Crystal; Space group; Case; expt.; Method; Remark; Result
VPtAl; P6₃/mmc; -; -; vdW-DF-cx; -; magnetization M 0.00 μB/atom
Ta₂CoSi₂; P4/mbm; -; -; DFT-PBEsol; -; mean atomic volume 14.0 Å3/atom
ZnSb2O6; C2/m; -; -; HLE16; doubtful; direction-averaged hole mass m_h (harmonic mean) 5.066 m₀
Nb₂ZnAl₃; R3̄m; -; -; MACE-MPA-0 (machine-learned potential); -; bulk modulus B_0 156 GPa
Ta₅Mn₄Ni; P4/mmm; at 8 GPa; -; DFT (r2SCAN); -; relative volume change -3.005 %
Hf2Nb2WC5; R3m; +1.6% biaxial strain in the (0001) plane, other dimensions held; -; DFT-PBEsol; -; "mean density of states in a window of roughly ±0.2 eV centred on E_F 0.275 states/eV per atom; strain energy per atom 12.70 meV atom⁻¹; average in-plane stress (σ_xx + σ_yy)/2 (tensile > 0) 10.80 GPa"
Ca₂TaCo₄Si₃; P4̄m2; on the lattice of Ca2TaIr4Si3; -; optB86b-vdW; -; mean density of states in a window of roughly ±0.2 eV centred on E_F 0.837 states/eV per atom
MgSn₃N; Pm3̄m; -; -; hybrid DFT (HSE06); doubtful: it includes the strain energy of another functional's geometry; E_form 0.56 eV atom⁻¹
NbPt2Se5Te; P3m1; -; -; r2SCAN+rVV10; -; mean atomic volume 22.8 Å3/atom
In₄GeO₄; Cmc2₁; -; -; SevenNet-l3i5 (machine-learned potential); -; "G_VRH 12.45 GPa; aggregate Young's modulus Y (VRH) 33.88 GPa; Poisson's ratio (Hill) 0.361; isotropic aggregate V_P 3.467 km/s; S-wave velocity of the polycrystalline material 1.618 km/s; θ_D^el 190.4 K"
SrNiSO₆; P312; -; -; DFT-PBEsol; -; "stiffness matrix element C13 67.83 GPa; stiffness matrix element C33 171.9 GPa; stiffness matrix element C44 50.31 GPa; Poisson's ratio (Hill) 0.288; isotropic aggregate V_P 6.903 km/s; S-wave velocity of the polycrystalline material 3.766 km/s"
YPt₂Si; P6₃/mmc; -; -; DFT (r2SCAN); -; E_form -1.16 eV atom⁻¹
Zr₃Ni₄Zn₂; C2/m; -; -; DFT (r2SCAN); -; mean density of states in a window of roughly ±0.2 eV centred on E_F 0.648 states/eV per atom
LiNi₅; R32; spins ferromagnetic; -; DFT-PBEsol; -; mean atomic volume 10.4 Å3/atom
NaNCO; R3m; -; -; DFT-PBEsol; -; electron effective mass m* 0.65 m₀
FeC₄O₄; Ibam; -; -; hybrid DFT (HSE06); -; theoretical band gap 3.18 eV
Mg₂MnGa₃; R3̄m; -; -; hybrid DFT (HSE06); doubtful: it includes the strain energy of another functional's geometry; E_form -0.12 eV atom⁻¹
MoO₂ (molybdenum(IV) oxide); C2/m; -; -; DFT-PBEsol; -; "mean density of states in a window of roughly ±0.2 eV centred on E_F 0.481 states/eV per atom; electron spin polarization in an energy window around E_F 9.07 %; highest spin magnetic moment among all atomic sites 1.803 Bohr magnetons; energy per atom referenced to the Pa3̄ structure -4.45 meV atom⁻¹"
Cd2Zn5Te7; R3m; -; -; optB88-vdW; -; theoretical band gap 0.85 eV
Pb₂Sc₂O₅; P4/mmm; on the lattice of Ba2Sc2O5; -; DFT-PBEsol; -; theoretical minimum direct energy gap 0.875 eV
kyanite (Al₂SiO₅); P1̄; -; band gap = 9.4 eV (kyanite, 300 K, normal-incidence specular reflectance); hybrid DFT (HSE06); -; theoretical band gap 7.72 eV
Ba₅AuZn₄; P4/mmm; -; -; DFT-PBEsol; -; "mean density of states in a window of roughly ±0.2 eV centred on E_F 0.850 states/eV per atom; G_VRH 15.14 GPa; aggregate Young's modulus Y (VRH) 38.26 GPa; stiffness matrix element C11 41.69 GPa; stiffness matrix element C12 19.34 GPa; stiffness matrix element C13 20.04 GPa"
MgHgS₂; C2/c; -; -; MACE-MPA-0+D3(BJ) (machine-learned potential); without LO-TO splitting; highest-frequency Γ mode without LO–TO splitting 370 cm^-1
La₄PtSeS₂; P2/m; -; -; HISS+SOC; -; theoretical band gap 0.00 eV
WS₃ (tungsten(VI) sulfide); P4̄2₁m; -; -; PET-OMAD-S (machine-learned potential); -; mean atomic volume 25.0 Å3/atom
Ti3Ru5Al2; P4/mmm; -; -; DFT-PBEsol; -; mean atomic volume 13.8 Å3/atom
HfZrTi2V2Ru2; P-4m2; on the lattice of HfZrTi2Mn2Ru2; -; DFT-PBEsol; -; bulk modulus B_0 191 GPa
Mn6RuPd; Pm-3; -; -; DFT (r2SCAN); "not the ground state; doubtful"; "volumetric mass density 7.530 g/cm3; avg. NN distance r_NN 2.519 Å; a 4.911 Å; average nearest-neighbor distance at the 14-coordinate Mn site 2.854 Å"
AgTaO3; Pm-3m; on the lattice of KTaO3; -; PET-OMat-S (machine-learned potential); -; bulk modulus B_0 186 GPa
NiTa₂Cl₁₂; P1̄; -; -; DFT-PBEsol; -; "direction-averaged hole mass m_h (harmonic mean) 3.722 m₀; highest spin magnetic moment among all atomic sites 1.421 Bohr magnetons"
MgZn2InGaO6; Pm; +1% biaxial strain in the (001) plane; -; PET-OMat-S (machine-learned potential); -; "strain energy per atom 2.005 meV atom⁻¹; average in-plane stress (σ_xx + σ_yy)/2 (tensile > 0) 2.582 GPa"
Ge₄Se₃Te; -; nanosheet; -; DFT-PBEsol; -; ionization potential (IP) 4.23 eV